Simulation summary

With r2SCAN0, we obtain for a neutral Sc-on-In antisite (Sc_In) (site 1 of 3) in YSc2In3N6 (#99) (supercell size: 48 atoms) a theoretical max. energy gap near E_F of 2.450 eV and a theoretical E_LUMO − E_HOMO of 2.450 eV.
Experimentally, undoped InN (zincblende, F-43m) has a band gap of 0.61 eV (direct). With HSE, we obtain for a Zr dopant on an In site (Zr_In) in zinc-blende indium nitride (Zr doping level: 6.25%) a theoretical max. energy gap near E_F of 0.687 eV and a theoretical E_LUMO − E_HOMO of 0.000 eV.